Calculated properties

According to r2SCAN+rVV10, a vacuum-separated Hf₀.₅Zr₀.₅O₂ (111) slab containing 6 cation planes and constructed from the non-centrosymmetric orthorhombic structure (space group Pca2_1) (polar axis c, Hf and Zr in alternate planes, with 1 × (OH⁻ added on the positive face and H⁺ added on the negative face), doped with 2 Gd for Hf and 1 O vacancy per 45 Å² cell, dopants in the outermost cation layer at the polarization's positive face) (remark: not checked against measurements; includes a lasting rearrangement of the host) has a solution energy E_sol referenced to C-type Gd₂O₃ and monoclinic HfO₂ of -0.951 eV per Gd.
According to one-shot HSE06 on r2SCAN+rVV10 orbitals and geometries, a slab model of the monoclinic HfO₂ (111) surface (P21/c, free-standing, 6 cation layers) (unpassivated, 49 Å² surface cell containing 2 Gd_Hf and 1 oxygen vacancy, dopants mid-slab) (remark: not checked against measurements) has a solution energy E_sol referenced to C-type Gd₂O₃ and monoclinic HfO₂ of 0.702 eV per Gd.